Simulation summary

non-crystalline In–Ga–Zn oxide with [In]:[Ga]:[Zn] = 3:2:1, O atom (bonded to 2 In and 1 Ga at 1.82 to 2.19 Å), no defects, quench #7; HSE06 on r²SCAN geometries (remark: such values missed their lab check; a learned potential made the glass); nuclear quadrupole coupling constant C_Q of ¹⁷O 3.78 MHz